Ag$_{2}$ZnSiTe$_{4}$ [I-4], carriers: electrons by PBEsol, with HSE06's band energies (remark: not converged) → electron mobility along the highest-mobility axis (full matrix elements) 1900 cm2/V·s, ab-plane electron mobility μ$_{e}$ for tetragonal, trigonal or hexagonal symmetry 1700 cm2/V·s, electron mobility along the c axis of a tetragonal, trigonal or hexagonal crystal 1900 cm2/V·s, n-type weighted mobility μ$_{n}$(m$_{d}$*/m$_{0}$)^(3/2) 92 cm2/V·s, τ$_{m}$ (electrons) 150 fs
NaNbS$_{2}$ [P6$_{3}$/mmc], carriers: electrons by PBEsol, with HSE06's band energies → electron mobility along the highest-mobility axis (full matrix elements) 130 cm2/V·s, ab-plane electron mobility μ$_{e}$ for tetragonal, trigonal or hexagonal symmetry 96 cm2/V·s, electron mobility along the c axis of a tetragonal, trigonal or hexagonal crystal 130 cm2/V·s, n-type weighted mobility μ$_{n}$(m$_{d}$*/m$_{0}$)^(3/2) 340 cm2/V·s, τ$_{m}$ (electrons) 38 fs, magnitude of the thermoelectric power α for electron doping of 10¹⁸ cm⁻³ within that model 530 μV K⁻¹
Zn3BeTe4 [I-42m], carriers: both by PBEsol, with HSE06's band energies → electron mobility along the highest-mobility axis (full matrix elements) 570 cm2/V·s, ab-plane electron mobility μ$_{e}$ for tetragonal, trigonal or hexagonal symmetry 570 cm2/V·s, electron mobility along the c axis of a tetragonal, trigonal or hexagonal crystal 470 cm2/V·s, n-type weighted mobility μ$_{n}$(m$_{d}$*/m$_{0}$)^(3/2) 82 cm2/V·s, τ$_{m}$ (electrons) 67 fs, magnitude of the thermoelectric power α for electron doping of 10¹⁸ cm⁻³ within that model 330 μV K⁻¹
scheelite-type SrWO$_{4}$, carriers: electrons by PBEsol, with HSE06's band energies (remark: not converged) → electron mobility along the highest-mobility axis (full matrix elements) 3 cm2/V·s
Zn$_{2}$Al$_{2}$S$_{5}$ [C2], carriers: electrons by PBEsol, with HSE06's band energies → electron mobility along the highest-mobility axis (full matrix elements) 150 cm2/V·s, n-type weighted mobility μ$_{n}$(m$_{d}$*/m$_{0}$)^(3/2) 44 cm2/V·s, τ$_{m}$ (electrons) 28 fs, magnitude of the thermoelectric power α for electron doping of 10¹⁸ cm⁻³ within that model 390 μV K⁻¹, relative contribution of acoustic phonons to the resistivity for conduction electrons, to the nearest 5 per cent 5 %, n-type density-of-states effective mass from HSE06 bands 0.47 m_0
wurtzite BeO, carriers: electrons by PBEsol, with HSE06's band energies → electron mobility along the highest-mobility axis (full matrix elements) 460 cm2/V·s, ab-plane electron mobility μ$_{e}$ for tetragonal, trigonal or hexagonal symmetry 460 cm2/V·s, electron mobility along the c axis of a tetragonal, trigonal or hexagonal crystal 450 cm2/V·s, n-type weighted mobility μ$_{n}$(m$_{d}$*/m$_{0}$)^(3/2) 200 cm2/V·s, τ$_{m}$ (electrons) 150 fs, magnitude of the thermoelectric power α for electron doping of 10¹⁸ cm⁻³ within that model 390 μV K⁻¹
Ga$_{2}$SiTe [P-4m2], carriers: electrons by PBEsol, with HSE06's band energies → electron mobility along the highest-mobility axis (full matrix elements) 690 cm2/V·s, ab-plane electron mobility μ$_{e}$ for tetragonal, trigonal or hexagonal symmetry 440 cm2/V·s, electron mobility along the c axis of a tetragonal, trigonal or hexagonal crystal 690 cm2/V·s, n-type weighted mobility μ$_{n}$(m$_{d}$*/m$_{0}$)^(3/2) 97 cm2/V·s, τ$_{m}$ (electrons) 99 fs, magnitude of the thermoelectric power α for electron doping of 10¹⁸ cm⁻³ within that model 320 μV K⁻¹